{"formula": "amorphous SiO2 with 4.1 OH per nm²", "case": "band of the bend of CH bonded to two C and Ru (the 4th highest in wavenumber of 4 such; 6 modes per cell) at the reacting site before the step O-H* + O-Ru(C5H5)* → (O)2Ru* + CpH (earlier: RuCp2 binds at O-H and loses Cp as CpH), 1.5 nm² cell", "xc": "PBEsol", "remark": "not checked against measurements; one small patch, and a learned potential made the glass; rough, from few k-points", "in-plane IR intensity per cell (x + y) [km/mol]": 210}